DFT results

Nb-In compound Nb$_{3}$In (Cmcm, orthorhombic) by DFT-PBEsol → bulk resistivity at room temperature 48.4 μΩ cm
Ti2TaMoC4 (P2/m) by DFT-PBEsol → bulk resistivity at room temperature 32.0 μΩ cm
Ru-Pt-Li compound RuPt$_{2}$Li (P4/mmm, tetragonal), on the lattice of RuPt2Au by DFT (r2SCAN) → bulk resistivity at room temperature 17.0 μΩ cm
Ir-Au-Sn compound IrAuSn$_{4}$ (P4/mmm, tetragonal) by DFT-PBEsol → bulk resistivity at room temperature 19.8 μΩ cm
TiNbGe (titanium niobium germanide) (P4/nmm, tetragonal) by DFT (r2SCAN) → bulk resistivity at room temperature 21.6 μΩ cm
Mg$_{3}$AuGa$_{3}$Ge$_{2}$ (magnesium gold gallium germanide) (P-62m, hexagonal) by DFT (r2SCAN) → bulk resistivity at room temperature 24.2 μΩ cm
Mg-Sc-Ag compound MgSc$_{2}$Ag (Fm-3m, cubic) by DFT-PBEsol → bulk resistivity at room temperature 36.9 μΩ cm
MgYSc$_{2}$O (magnesium yttrium scandium oxide) (P4/mmm, tetragonal) by DFT-PBEsol → bulk resistivity at room temperature 33.1 μΩ cm